Simulation summary

r2SCAN+rVV10 predicts that an O atom (in C2H3O2; bonded to C, and to Al of the surface) of reacted acetic acid (split into C2H3O2 (on Al) and H (on O)) on bare amorphous Al2O3 (coverage 0.90 per nm²) (remark: one small patch, and a learned potential made the glass; other products may be lower) has a bond length O-C of 1.31 Å, a bond length O-Al (to the surface) of 1.78 Å and a height above the adsorbate-free surface's top heavy atom of 1.5 Å.